Computed values

[HISS] BeHgS2 (#31): calculated band gap = 2.48 eV
[PET-OMat-S+D3(BJ) (machine-learned potential)] GaAlNP (#31), neutral N self-interstitial, 32-atom host supercell, chemical potentials taken from the elemental phases: defect formation energy = 0.62 eV
[CHGNet 0.3.0 (machine-learned potential)] L12 TiRh3, (111) surface, 8.8 Å thick: surface energy = 1.32 J/m2
[DFT (r2SCAN)] ordered Mg0.25Hg0.75S (#215): hole mass (harmonic mean over directions) = 0.265 m_e
[hybrid DFT (HSE06)] Ru5CoAl6 (#123), neutral Ru vacancy (site 3 of 3), 24-atom host supercell, chemical potentials taken from the elemental phases (remark: doubtful: it includes the strain energy of another functional's geometry): defect formation energy = 1.50 eV
[hybrid DFT (HSE06)] BaB6 (#221), (311) surface, 3.8 Å thick: ionization energy = 3.37 eV
[hybrid DFT (HSE06)] HMnCl3 (#2), nanosheet, 1-layer (remark: not the ground state): largest spin moment on one atom = 4.590 μB
[hybrid DFT (HSE06)] GdAl3C3 (#194), neutral Al vacancy (3-fold site), 42-atom simulation cell: density of states within about 0.4 eV of the Fermi level = 0.107 states/eV per atom, spin polarisation near the Fermi level = 53.46 %, net spin moment of the cell = 39.06 μB, largest spin moment on one atom = 6.989 μB
[DFT (r2SCAN)] FeAs4 (#12), Se atom occupying an As lattice site (next to 3 As and 1 Fe), 1/24 substitution: substitution energy = 0.81 eV
[TM] SrWO4 (C2/c), Co substituting for W, 1 in 4: net spin moment of the cell = 1 μB, largest spin moment on one atom = 0.468 μB
[hybrid DFT (HSE06)] ordered GaP0.5As0.5, (0001) slab, thickness t ≈ 13 Å: work function = 4.14 eV
[PET-MAD-S 1.6 (machine-learned potential)] MgTiZn2 (P4/mmm), Hg substituting for Zn, 1 in 16: substitution energy = 0.27 eV
[BEEF-vdW] WPt (#38), Ir atom occupying a Pt lattice site (next to 4 Pt and 8 W), 1/18 substitution (remark: doubtful: it includes the strain energy of another functional's geometry): substitution energy = -0.02 eV
[hybrid DFT (HSE06)] ilmenite-type CdSnO3, Sb atom occupying a Sn lattice site, 1/8 substitution: calculated widest gap near the Fermi level = 2.453 eV, calculated gap between filled and empty levels = 0.000 eV; vs measured: undoped CdSnO3 (ilmenite, R-3): band gap 3.07 eV
[HSE06+D3(BJ)] CrI3 (#162), neutral I vacancy, 24-atom simulation cell (remark: doubtful): calculated widest gap near the Fermi level = 0.570 eV; vs measured: undoped CrI3 (phase not stated): band gap 1.2 eV (bulk, approximate)
[DFT (r2SCAN)] Fe3Al (P63/mmc): lattice constant a = 5.169 Å, lattice constant c = 4.229 Å, density = 6.600 g/cm³, mean distance to the nearest neighbour = 2.496 Å, shortest distance between two atoms = 2.467 Å; vs measured: Fe3Al (DO3, Fm-3m): density 6.72 g/cm³ (listed for Cr-containing Fe3Al (about 5% Cr, minor Mo, Nb, Zr, B))
[HSE12s] BeTlSbCl6 (P3), sheet, 2 layers: calculated band gap = 3.63 eV
[DFT (r2SCAN)] Rh2PtIn (#139), Ag atom occupying an In lattice site, 1/8 substitution: lattice constant a = 4.013 Å, lattice constant c = 7.648 Å, mean distance from the doped site to its 12 nearest neighbours = 2.788 Å, change in volume per atom = -0.494 %
[vdW-DF-cx] CdCr2S4 thiospinel, P atom occupying a S lattice site, doped with 6.25% phosphorus: calculated gap between filled and empty levels = 0.000 eV
[DFT (r2SCAN)] YW4O12 (I4/mmm), neutral Y interstitial, 34-atom cell: density of states within about 0.4 eV of the Fermi level = 0.244 states/eV per atom
[hybrid DFT (HSE06)] ordered Pt2Al0.5Ga0.5 (#26): calculated band gap = 0.00 eV
[SG4] Ti3CuZn2CdSi2 (#38): volume = 14.9 Å³/atom
[DFT (r2SCAN)] TiNb2Co8Al (#42): volume = 11.9 Å³/atom
[MACE-MPA-0 (machine-learned potential)] B8 AlAs, Fe atom occupying an Al lattice site, 1/18 substitution: substitution energy = 0.85 eV
[DFT (r2SCAN)] Sc8Ru2Al (#8), Y atom occupying a Sc lattice site (5-fold site), 1/24 substitution: substitution energy = 0.15 eV
[DFT (r2SCAN)] Ga7AlN5P3 (#6), neutral N self-interstitial, 32-atom simulation cell: net spin moment of the cell = 0.998 μB, largest spin moment on one atom = 0.344 μB
[BEEF-vdW] Ta2W, (110) slab, approximately 9 Å thick, {611} in cubic notation: density of states within about 0.2 eV of the Fermi level = 1.003 states/eV per atom
[rMS-RPBEl] YTaO4 (#109), (110) surface, 12.2 Å thick: ionization energy = 6.82 eV
[EAM (force field)] Co3Pd2 (#187): shear modulus (Hill average) = 58.11 GPa, Young's modulus (Hill average) = 157.6 GPa, elastic constant C11 = 270.9 GPa, elastic constant C12 = 160.8 GPa, elastic constant C13 = 123.7 GPa, elastic constant C33 = 284.5 GPa
[BEEF-vdW] GeSiCSn (Pmm2), (010) surface, 16.9 Å film (remark: doubtful: it includes the strain energy of another functional's geometry): surface energy = 0.95 J/m2
[DFT (PBEsol)] Zn2Ga2Al3 (#2), neutral Al vacancy (next to 6 Al, 3 Ga and 3 Zn), 28-atom host supercell, chemical potentials taken from the elemental phases: defect formation energy = 0.43 eV
[optB88-vdW] Pb3CdS4 (#44), (100) surface, 10.1 Å thick: electron affinity = 4.27 eV